{"formula": "surface reaction SiHCl3_ad → SiHCl2_ad + Cl_ad on Si-terminated NbSi2(10-12) in the presence of 5.2 coadsorbed I per nm²", "case": "surface cell area 1.53 nm²", "xc": "harmonic transition-state theory on r²SCAN+rVV10//rev-vdW-DF2", "remark": "the same calculation in rev-vdW-DF2 missed its lab check on clean surfaces' barriers", "log10 of the reverse rate coefficient in s⁻¹ per surface site at 300 °C, for unit coverages of the reacting species": -7.1, "log10 of the probability of reaction per impinging gas molecule at 300 °C, provided the layer does not block it": -14.7}
{"formula": "elementary step Hf(NH3)Cl* → Hf(NH3)* + Cl* at the Hf/N-terminated (100) surface of HfN", "xc": "harmonic transition-state theory on rev-vdW-DF2", "remark": "this method missed its lab check on barriers; a lower minimum than the products' lies just after the saddle", "log10 of the reverse rate coefficient in s⁻¹ per surface site at 300 °C, for unit coverages of the reacting species": 11.4}